Crystal; Method; Remark; Activation enthalpy at 298 K (from separated reactants, singlet path) [kJ/mol]
SiF4 + CH3OH → SiF3OCH3 + HF (gas-phase protonolysis); r²SCAN-D4//ωB97X-D3(BJ); the same calculation in ωB97M-V missed its lab check on activation energies; 65.8